Computed values

Task: estimate the DFT-PBEsol result for InGa2AlS6 (Cm).
Answer: average first-shell bond length around the S site 2.374 Å